Task: estimate the HSE06 ΔSCF on r²SCAN+rVV10 geometries result for a surface Hf atom (bonded to 4 O, and to 2 Cl of the adsorbate; 0.5 Å below the adsorbate-free surface's top heavy atom) beside intact adsorbed Cl2 on bare monoclinic HfO2(001) (coverage 0.95 per nm²) (remark: its lab check passed, but had no case like this; the surface is metastable, as it has a lower form; partly dissociated, with a bond stretched by over 18%; its calibration, in a metal, may not carry over; at best metastable, as a reacted form is lower; a bond of the surface opens; less sure for a transition metal in a compound).
Answer: core-level Hf 4f7/2 binding energy (from the vacuum level of the adsorbate-free surface, calibrated to one measured line) 22.29 eV

Q: What does rev-vdW-DF2 give for substitutional Ir at the Si site 0.6 Å below the Co/Si-terminated CoSi(100) surface?
A: The height of Ir above the clean surface's top atoms is -0.64 Å, the displacement of Ir from the lattice site is 0.07 Å, the distance from Ir to the nearest Co is 2.35 Å, the distance from Ir to the nearest Si is 2.61 Å, the Bader charge of Ir is -0.56 e and the largest displacement of a host atom is 0.15 Å.

Q: What does LAK ΔSCF on r²SCAN geometries give for a Ga atom (with a share of the trapped electrons; neighbours O at 1.85, 1.95 and 1.98 Å; nearest metal In at 2.66 Å; 2.41 Å from the defect) at interstitial H (charge -1; as a hydroxyl; nearest metals Zn at 2.4 Å, Ga at 2.4 Å, In at 2.6 Å, In at 2.8 Å and Zn at 3.0 Å) in amorphous multicomponent oxide with In, Ga and Zn cations in a mole ratio of 2:1:3 (remark: not checked against measurements; a learned potential made the glass; metals trap two of the electrons, and in HSE06 such forms are almost never as stable as charge +1; without the cell's charged background, about 0.2 eV higher per unit of positive charge)?
A: The core-level Ga 2p binding-energy shift (relative to its element's mean in the defect-free film) is -0.34 eV.

Q: What does ωB97X-D3(BJ) give for an intermediate of the gas-phase ligand exchange Pt(acac)2 + SiCl4 → Pt(acac)Cl + SiCl3OC(CH3)(CHC(CH3)(O)) (singlet, with both the old and the new bonds; acac: acetylacetonate)?
A: The Si-O distance (bond that the reaction forms) is 1.78 Å and the Si-O Mayer bond order (bond that the reaction forms) is 1.30.

Q: What does HISS give for an H interstitial in amorphous In-Ga-Sn-Zn-O with atomic ratio In:Ga:Sn:Zn = 2:1:1:2 (site-averaged value) (remark: a learned potential made the glass; not checked against measurements; in r2SCAN it would probably ionise first at some sites)?
A: The lowest single-hop barrier (charge -1, H moves among the metals) is 1.08 eV.

Task: estimate the dielectric-dependent r²SCAN hybrid on r²SCAN geometries result for C on P's site at the In core of the 30° Shockley partial in InP in F-43m, cubic (Burgers vector 1/6⟨112⟩, line along ⟨110⟩, glide plane (111), core structure: glide set, with its core atoms paired along the line, one defect per 16.7 Å of line) (remark: the same calculation in r2SCAN missed its lab check in Si; includes the potential of a charged line, which depends on the cell).
Answer: binding energy to the dislocation (positive if they attract, Fermi level 65% of the way up the gap, charge +1 at the core and -1 in the bulk) 0.42 eV

Q: What does B3LYP-D4/C-PCM give for the TS2 structure on the Si–N cleavage pathway of SiF3-NHSi(CH3)3 (a molecular model of SiCN) reacting with HF in water (3 further explicit waters, etchant at 1 mol/L, associative path; at this point: H transfer)?
A: The Si-N distance (bond to the leaving group) is 1.769 Å and the magnitude of the imaginary frequency is 645 cm-1.

Task: estimate the rev-vdW-DF2 result for the reaction Cu(hfac)(vtms)* → Cu(hfac)* + vtms* on Al-terminated θ-CuAl2(001) precovered with 21.9 Cu per nm² (1.83 nm² cell, hfac: hexafluoroacetylacetonate, vtms: vinyltrimethylsilane, SiC5H12) (remark: this method missed its lab check on clean surfaces' barriers; the surface itself rearranges; the layer rearranges into a lower form than its reference; it may split as it lands; counts from the reactant's rearranged layer; the layer is metastable).
Answer: activation barrier from the adsorbed reactant 0.20 eV

Q: What does LAK on r²SCAN geometries give for an In atom (bonded to 5 O; to 6 O without the defect; 2.50 Å from the defect) at an O vacancy (charge +2; the missing O was bonded to 2 In and 2 Zn; nearest metals Zn at 2.2 Å, In at 2.5 Å, Zn at 2.6 Å, In at 2.7 Å and Zn at 3.6 Å) in amorphous multicomponent oxide with In, Ga and Zn cations in a mole ratio of 3:1:1 (remark: such values missed their lab check, which had only other elements; a learned potential made the glass)?
A: The quadrupole coupling C_Q of ¹¹⁵In is -291 MHz.

Task: estimate the HSE06 ΔSCF on r²SCAN+rVV10 geometries result for an O atom (bonded to C and Ti) of intact adsorbed Ti(OMe)4 on bare α-Al2O3(0001) (coverage 0.73 per nm²) (remark: its lab check passed, but had no case like this).
Answer: core-level O 1s binding energy (from the vacuum level of the adsorbate-free surface, calibrated to one measured line) 536.41 eV and core-level O 1s binding-energy shift (relative to the substrate's own line) 1.17 eV

Q: What does r²SCAN+rVV10 give for polar orthorhombic HfO2 (space group Pca2_1) with 6.25% of the cations replaced by Si and 6.25% by Sn (zero external stress, random alloy modelled by one Hf28Si2Sn2O64 SQS) (remark: the polar phase is strongly distorted)?
A: The mean Bader charge of Si is 3.30 e, the mean Bader charge of Hf is 2.73 e, the mean Bader charge of Sn is 2.61 e and the mean Bader charge of O is -1.38 e.

Task: estimate the HSE06 result for Cl(O)–Ga(Zr) in monoclinic ZrO2 in P21/c, monoclinic (charge -1, spin 1/2, on the O site with 3 Zr at a mean 2.09 Å, about C1 symmetry, nucleus: Zr with 7 O at 2.05 to 2.30 Å, 5.64 Å from the atom with the most spin) (remark: this charge is never the stable one).
Answer: net spin on the atom (in its Voronoi cell) 0.006 electrons, net s spin on the atom (in its PAW sphere) 0.002 electrons and net d spin on the atom (in its PAW sphere) 0.005 electrons

Q: What does r2SCAN give for Al on Ga's site next to a vacancy of O in β-Ga2O3 in C2/m (on the Ga site with 6 O neighbours at a mean 2.00 Å and the O site with 4 Ga neighbours at a mean 2.01 Å, net spin 0 μB at charge +2 and 1 μB at charge +1, in a metastable form at charge +1) (remark: one charge is never the lowest (negative U); it has rearranged away from the named sites; the pair isn't bound at some charges; from an extrapolated curve; such barriers missed their lab check, and real ones can be far lower)?
A: The classical capture barrier from the configuration-coordinate curves (electron capture at charge +2) is 0.13 eV and the Marcus capture barrier (electron capture at charge +2) is 0.15 eV.

Q: What does PBEsol on r²SCAN+rVV10 geometries give for a shorted metal-ferroelectric-metal structure of Pca2_1 Hf0.5Zr0.5O2(001) with Ti-terminated TiN(111) as top and bottom electrodes (8 cation planes thick, ordered alloy, rock-salt TiN strained to fit the film, single domain, polarization counted from cubic fluorite, with Si in place of all the outermost cations at its top interface, polarized away from the top interface) (remark: not checked against measurements; an interface reacted; the film became distorted at an interface; the reference film became distorted at an interface)?
A: The shift of the top interface's electron barrier from the stoichiometric interface's is 0.59 eV.

Task: estimate the r²SCAN+rVV10 result for the band of the C-C stretch of CH3 bonded to C (mixed with the N-C stretch of CH3 bonded to N; the higher in wavenumber of 2 such; one mode per cell) at the reacting site before the step O-H* + O-Hf(NEtMe)3* → (O)2Hf(NEtMe)2* + HNEtMe (earlier: Hf(NEtMe)4 binds at O-H and loses NEtMe as HNEtMe) on amorphous SiO2 with a surface OH density of 4.1 nm⁻² (lateral cell size 1.5 nm²) (remark: one small patch, and a learned potential made the glass).
Answer: mean length of the stretching bonds 1.516 Å, Cartesian force constant between the bond's two atoms (along the bond) 19.4 eV/Å² and share of the named motion in the band 42 %

Task: estimate the optB88-vdW//rev-vdW-DF2 result for the reaction SiH2Cl2* → SiHCl2* + H* on Si-terminated tetragonal WSi2(112) precovered with 8.0 Cl per nm² (1.24 nm² cell) (remark: the same calculation in rev-vdW-DF2 missed its lab check on clean surfaces' barriers; the surface itself rearranges; the layer rearranges into a lower form than its reference; the layer has a lower arrangement that the search missed; counts from the reactant's rearranged layer; the top may be too high, as its layer is in a higher form than the reactant's; may include a further rebuilding of the surface).
Answer: activation barrier from the adsorbed reactant 2.23 eV

Task: estimate the harmonic transition-state theory on rev-vdW-DF2 result for the reaction SiClCH2CHCH2* → CH2CHCH2* + SiCl* on Ni/Si-terminated NiSi(010) (axes b < a < c) (remark: this method missed its lab check on barriers).
Answer: log10 of the forward rate constant in s⁻¹ (200 °C) 2.9, log10 of the forward rate constant in s⁻¹ (300 °C) 4.7, log10 of the forward rate constant in s⁻¹ (400 °C) 5.9 and log10 of the backward rate constant in s⁻¹ (300 °C, per site at unit coverages) 4.0

Task: estimate the r2SCAN result for an In atom (neighbours O at 2.12, 2.18, 2.21, 2.25 and 2.26 Å; H at 1.95 Å; nearest metal In at 3.10 Å; 1.95 Å from the defect) at an O vacancy holding one H (charge +1; as H on metal; the missing O was bonded to 4 In; nearest metals In at 2.0 Å, In at 2.0 Å, In at 2.3 Å, In at 3.6 Å and In at 3.6 Å) in amorphous multicomponent oxide with In, Ga and Zn cations in a mole ratio of 5:1:3 (remark: not checked against measurements; a learned potential made the glass; without the cell's charged background, about 0.2 eV higher per unit of positive charge; with the core hole its sign may differ).
Answer: initial-state In 1s binding-energy shift (relative to its element's mean in the defect-free film) 0.39 eV and initial-state In 1s binding-energy shift (relative to the same atom without the defect) 0.47 eV

Q: What does LC-ωPBE-D3(BJ)/SMD//B3LYP-D4 give for HF-induced Ti–N bond rupture in the oxidized titanium nitride surface model Ti(OH)3-NH2 under aqueous conditions (3 additional explicit H₂O, etchant at 1 mol L⁻¹, path starting with binding of the new group at the metal center) (remark: this method missed its lab check; includes the metal's uptake of water; the metal may hold too few waters)?
A: The Gibbs energy of the reactant complex relative to the separated reactants (25 °C) is -21.3 kJ/mol, the Gibbs energy of the first transition state relative to the separated reactants (Ti-F forms, 25 °C) is 0.7 kJ/mol and the Gibbs energy of the second transition state relative to the separated reactants (Ti-N breaks, 25 °C) is -10.5 kJ/mol.

Q: What does HSE06 ΔSCF give for an N atom (bonded to 1 H at 1.02 Å and 3 Ga at 1.92 to 1.95 Å; 3.2 Å from the defect's centre; 1.0 Å into the GaN from the interface at the N face (000-1) of GaN) at a Si dangling bond (backed by three N) with added OH (charge 0; 1.4 Å into the amorphous Si3N4 from the interface at the N face (000-1) of GaN) in a stack of Si3N4/GaN structure with polar interfaces (remark: atoms' shifts narrowly missed their lab check; one small model of the interface)?
A: The core-level N 1s binding-energy shift (relative to the same atom without the defect) is -0.27 eV.

Q: What does r²SCAN+rVV10 give for the reaction O-H* + Y(EtCp)3 → O-Y(EtCp)2* + EtCpH (first ligand exchange) on hydroxylated bixbyite Y2O3(111) surface with a bridging OH density of 3.1 nm⁻² (1.94 nm² slab cell)?
A: The H-C distance at the transition state (a bond that the reaction forms) is 1.38 Å, the Y-O distance at the transition state (a bond that the reaction forms) is 2.19 Å, the O-H distance at the transition state (a bond that the reaction breaks) is 1.34 Å, the Y-C distance at the transition state (a bond that the reaction breaks, shortest of 5) is 2.77 Å, the Y-C distance at the transition state (a bond that the reaction breaks, longest of 5) is 3.93 Å and the lower bound on the transition state's imaginary frequency is 1279 cm-1.

Q: What does rev-vdW-DF2 give for the C(O)CH2CH2CCHCH2CH2CH ring adsorbed on Pt(111)?
A: The shortest bond from adsorbate O to surface Pt is 2.15 Å, the shortest bond from adsorbate C to surface Pt is 2.08 Å, the O-C bond length within the adsorbate is 1.27 Å and the longest C-C bond length within the adsorbate is 1.57 Å.

Q: What does optB88-vdW//rev-vdW-DF2 give for the loss of one H atom from adsorbed CH2CNHCH2 to the Ni(111) surface, leaving CH2CNHCH* and H* (remark: the same calculation in rev-vdW-DF2 missed its lab check)?
A: The activation barrier from the adsorbed reactant is 0.62 eV.

Q: What does r²SCAN+rVV10 give for tetragonal (P42/nmc) HfO2 with Al on 6.25% of the cation sites and Mo on 3.12% of the cation sites (stress-free, one quasi-random Hf29Al2MoO64 cell) (remark: not checked against measurements; the tetragonal cell is distorted, and is tetragonal only on average)?
A: The mean optical permittivity is 4.70.